hybrid DFT (HSE06) predicts that a (11-20) film of SrLaZn2Si2 (about 8 Å thick (on the ordered crystal's own axes), with Gd for the outermost La) has a theoretical bandgap of 0.00 eV. DFT (r2SCAN) predicts that the (001) surface of Li3Ba2NbN4 in C2/c (14.3 Å film) has a theoretical bandgap of 1.99 eV.